compound; symmetry; functional; softest optical mode frequency at q = 0 (negative if unstable) [cm-1]
MgZn4SeTe4; Imm2, orthorhombic; GGA-PBE; 35.31
InGaAsBi; R3m; GGA-PBE; 34.79
Ti3NbCN3; R3m, rhombohedral; MACE-MPA-0 (machine-learned potential); 123.7
Ti6C5N; C2/m, monoclinic; LDA; 261.3
Cd2HgCl6; C2/m; PET-OMat-S+D3(BJ) (machine-learned potential); 30.14
TiSiO4; Cmmm, orthorhombic; SevenNet-0 (machine-learned potential); 163.4
TaNb2CN2; Immm, orthorhombic; LDA; 61.84
HfTaC2; P4/mmm, tetragonal; GGA-PBEsol; 162.5
In2TeSe; R3m, rhombohedral; PBE+D3(BJ); 34.34
Fe2Ni3; Immm, orthorhombic; PET-OMat-S (machine-learned potential); 116.0
Sc4AlN5; C2/m, monoclinic; PET-OMat-S (machine-learned potential); 184.9
TiMoCo2Si2; Pmc21, orthorhombic; GGA-PBEsol; 151.1